{"formula": "non-crystalline In–Ga–Zn oxide with [In]:[Ga]:[Zn] = 3:2:1", "case": "O atom (neighbours Ga at 1.88 Å (which has 3 O), Zn at 1.93 Å (4 O), In at 2.14 Å (6 O); 2.49 Å from the defect) at an O vacancy holding one H (charge -1; as H on metal; the missing O was bonded to 2 In and 2 Ga; nearest metals Ga at 1.6 Å, In at 2.1 Å, Ga at 2.2 Å, In at 2.8 Å and Zn at 3.4 Å)", "xc": "HSE06 ΔSCF on r²SCAN geometries", "remark": "not checked against measurements; a learned potential made the glass; it may ionize in a larger cell; metals trap two of the electrons, and in HSE06 such forms are almost never as stable as charge +1; without the cell's charged background, about 0.2 eV higher per unit of positive charge", "O 1s binding energy relative to the average for oxygen in the defect-free film [eV]": -0.60}
{"formula": "lanthanum-doped HfO2/SiO2 on (001) silicon", "case": "O atom (bonded to 2 Si at 1.63 to 1.64 Å with an angle of 142°; 3.8 Å from the defect's centre; 2.0 Å into the amorphous SiO2 from the SiO2/HfO2 interface nearest the channel's lower face) at a Si dangling bond (backed by two Si and one O) with added OH (charge 0; 0.7 Å into the amorphous SiO2 from the Si/SiO2 interface at the channel's lower face) in a stack", "xc": "HSE06 ΔSCF", "remark": "atoms' shifts narrowly missed their lab check; one small model of the interface", "O 1s XPS peak shift on the binding-energy scale, measured from the mean position inside the defect-free amorphous SiO2 covering the top of the channel [eV]": 0.01}
{"formula": "monoclinic HfO2", "sg": "P2_1/c, No. 14", "case": "vacancy–Sc complex (V_O–Sc_Hf), charge +1, on the O site with 3 Hf at 2.04 to 2.14 Å, atom: O with 2 Hf at 2.00 to 2.10 Å and 1 Sc at 2.14 Å, 2.1 Å from the defect", "xc": "PBEsol ΔSCF on r²SCAN geometries", "remark": "such values missed their lab check", "oxygen 1s core-electron binding energy minus its value at the same site in the defect-free lattice [eV]": 0.19, "O 1s core-level shift with respect to the site-averaged pristine bulk value [eV]": -0.05}
{"formula": "non-crystalline In–Ga–Zn oxide with [In]:[Ga]:[Zn] = 2:3:1", "case": "O atom (neighbours Ga at 1.82 Å (which has 4 O), Ga at 1.88 Å (4 O), In at 2.23 Å (6 O); 1.76 Å from the defect) at an O vacancy (charge +2; the missing O was bonded to 1 In and 2 Ga; nearest metals Ga at 1.9 Å, Ga at 2.3 Å, In at 2.5 Å, In at 3.0 Å and Ga at 3.2 Å)", "xc": "LAK ΔSCF on r²SCAN geometries", "remark": "not checked against measurements; a learned potential made the glass; without the cell's charged background, about 0.2 eV higher per unit of positive charge", "O 1s binding energy relative to the average for oxygen in the defect-free film [eV]": 0.93}
{"formula": "amorphous ternary oxide containing indium and zinc in a mole ratio of 2 to 1", "case": "O atom (neighbours Zn at 1.88 Å (which has 5 O), Zn at 1.90 Å (4 O), In at 2.05 Å (5 O)), quenched structure 8, no defects", "xc": "HSE06 ΔSCF on r²SCAN geometries", "remark": "not checked against measurements; a learned potential made the glass", "O 1s binding energy relative to the average for oxygen in the defect-free film [eV]": -0.70}
{"formula": "bilayer of a-Al2O3 on top of a-InGaZnO4", "case": "O atom (bonded to 3 In at 2.06 to 2.19 Å and 1 Zn at 2.13 Å; 3.3 Å from the defect's centre; 5.1 Å into the amorphous InGaZnO4 from the interface) at an O vacancy with added N (charge -1; 2.5 Å into the amorphous InGaZnO4 from the interface) in a stack", "xc": "HSE06 ΔSCF", "remark": "atoms' shifts narrowly missed their lab check; one small model of the interface; includes a wider rearrangement of the stack", "O 1s XPS peak shift toward higher binding energy from the average position inside the amorphous InGaZnO4 before the defect is introduced [eV]": -0.16}
{"formula": "adsorbate-free hexagonal La2O3(0001)", "case": "surface O atom (bonded to O and 3 La; 1.4 Å below the adsorbate-free surface's top heavy atom) beside reacted F2 (split into 2 × F (on La)), adsorbed at a surface density of 0.83 × 10¹⁴ per cm²", "xc": "HSE06 ΔSCF on r²SCAN+rVV10 geometries", "remark": "its lab check passed, but had no case like this; the substrate's O line converged slowly; other products may be lower; a little less sure, as it converged slowly", "XPS chemical shift of O 1s from the substrate component [eV]": 3.18}
{"formula": "amorphous ternary oxide containing gallium and zinc in a mole ratio of 5 to 1", "case": "O atom (neighbours Ga at 1.81 Å (which has 4 O), Zn at 1.95 Å (5 O), Zn at 2.06 Å (4 O); 2.44 Å from the defect) at an O vacancy with one H 2.9 Å away (charge -1; as H on metal; the missing O was bonded to 3 Ga; the metals nearest to the vacant site are Ga at 1.6 Å, Ga at 1.6 Å, Ga at 2.1 Å, Ga at 3.4 Å and Ga at 3.4 Å)", "xc": "LAK ΔSCF on r²SCAN geometries", "remark": "not checked against measurements; a learned potential made the glass; metals trap two of the electrons; without the cell's charged background, about 0.2 eV higher per unit of positive charge", "O 1s binding energy relative to the average for oxygen in the defect-free film [eV]": -0.42}
{"formula": "amorphous ternary oxide containing indium and zinc in a mole ratio of 5 to 1", "case": "O atom (of a hydroxyl; neighbours In at 2.09 Å (which has 5 O), In at 2.16 Å (6 O); H at 0.978 Å; 0.98 Å from the defect) at an O vacancy holding two H (charge +2; as one H on metal and a hydroxyl; the missing O was bonded to 2 In and 1 Zn; nearest metals Zn at 1.8 Å, In at 2.2 Å, In at 2.5 Å, In at 3.4 Å and In at 3.4 Å)", "xc": "LAK ΔSCF on r²SCAN geometries", "remark": "a learned potential made the glass; without the cell's charged background, about 0.2 eV higher per unit of positive charge", "O 1s binding energy relative to the average for oxygen in the defect-free film [eV]": 1.89}
{"formula": "alpha-quartz SiO2", "case": "K–Zr complex (K_i–Zr_Si), charge +1, atom: O with 1 Si at 1.61 Å, 1 Zr at 1.96 Å and 1 K at 2.96 Å, 2.0 Å from the defect", "xc": "r²SCAN ΔSCF", "remark": "such values missed their lab check", "O 1s core-level shift relative to the perfect crystal [eV]": -0.14, "initial-state O 1s binding-energy shift with respect to the pristine crystal [eV]": 0.54, "screening contribution to the O 1s binding-energy shift with respect to the pristine crystal [eV]": -0.68}
{"formula": "amorphous ternary oxide containing indium and zinc in a mole ratio of 1 to 5", "case": "O atom (neighbours Zn at 2.07 Å (which has 4 O), In at 2.11 Å (4 O), In at 2.12 Å (4 O), Zn at 2.23 Å (4 O); 2.32 Å from the defect) at an O vacancy (charge +2; the missing O was bonded to 3 In and 1 Zn; nearest metals In at 2.3 Å, In at 2.4 Å, In at 2.7 Å, Zn at 2.8 Å and Zn at 3.2 Å)", "xc": "HSE06 ΔSCF on r²SCAN geometries", "remark": "not checked against measurements; a learned potential made the glass; without the cell's charged background, about 0.2 eV higher per unit of positive charge", "O 1s binding energy relative to the average for oxygen in the defect-free film [eV]": 0.72}
{"formula": "bilayer of a-Al2O3 on top of a-SiO2", "case": "O atom (bonded to 1 Si at 1.70 Å and 2 Al at 1.78 to 1.86 Å; 4.0 Å from the defect's centre; 0.6 Å into the amorphous Al2O3 from the interface) at an O vacancy with added 2 H (charge +4; 2.4 Å into the amorphous Al2O3 from the interface) in a stack", "xc": "r²SCAN ΔSCF on HSE06 geometries", "remark": "atoms' shifts narrowly missed their lab check; one small model of the interface; includes a wider rearrangement of the stack; an unsure alignment; atoms move off their sites; the passivant doesn't stay bonded at the defect", "ΔBE (O 1s, same atom, with defect minus without) [eV]": 1.84}
{"formula": "amorphous ternary oxide containing gallium and zinc in a mole ratio of 1 to 1", "case": "O atom (of a hydroxyl; neighbours Ga at 1.95 Å (which has 5 O), Zn at 2.07 Å (5 O); H at 0.976 Å; 0.98 Å from the defect) at an O vacancy holding two H (charge +2; as one H on metal and a hydroxyl; the missing O was bonded to 2 Ga and 1 Zn; nearest metals Ga at 1.5 Å, Zn at 2.4 Å, Ga at 2.5 Å, Zn at 3.1 Å and Zn at 3.3 Å)", "xc": "HSE06 ΔSCF on r²SCAN geometries", "remark": "a learned potential made the glass; without the cell's charged background, about 0.2 eV higher per unit of positive charge", "O 1s binding energy relative to the average for oxygen in the defect-free film [eV]": 1.24}
{"formula": "HfO2/SiO2 on (001) Si0.75Ge0.25 coherently strained to silicon", "case": "O atom (bonded to 2 Si at 1.61 to 1.62 Å with an angle of 152°; 3.0 Å from the defect's centre; 2.4 Å into the amorphous SiO2 from the Si0.75Ge0.25/SiO2 interface at the channel's upper face) at a Si dangling bond (backed by one Ge, one O and one Si) with added S (charge -1; 0.2 Å into the Si0.75Ge0.25 from the Si0.75Ge0.25/SiO2 interface at the channel's upper face) in a stack", "xc": "r²SCAN ΔSCF on HSE06 geometries", "remark": "atoms' shifts narrowly missed their lab check; one small model of the interface; the alloy is an ordered stand-in", "ΔBE (O 1s, same atom, with defect minus without) [eV]": -0.44}
{"formula": "surface-hydroxylated (0001) α-Al2O3 (areal density of bridging OH = 15.3 nm⁻²)", "case": "O atom (in a molecule with no bond to the surface; bonded to C; one of 6 alike) of intact adsorbed dicobalt hexacarbonyl tert-butylacetylene, adsorbed at a surface density of 0.73 × 10¹⁴ per cm²", "xc": "r²SCAN ΔSCF on r²SCAN+rVV10 geometries", "remark": "not checked against measurements; less sure, as electrons probably drifted into a level that the hole pulls down", "core-level O 1s binding-energy shift (relative to O bonded to C in gaseous CCTBA) [eV]": -0.92, "final-state (screening) part of the O 1s shift (relative to O bonded to C in gaseous CCTBA) [eV]": -0.73}
{"formula": "pristine (-111) facet of m-ZrO2", "case": "O atom (in C9H21O3Ti; bonded to C and Ti) of reacted Ti(OiPr)4 (split into C9H21O3Ti (on O and Zr) and C3H7O (on Zr)), adsorbed at a surface density of 0.56 × 10¹⁴ per cm²", "xc": "HSE06 ΔSCF on r²SCAN+rVV10 geometries", "remark": "not checked against measurements; other products may be lower", "ΔEB(O 1s) relative to O bonded to C and Ti in the free TTIP molecule [eV]": 0.15}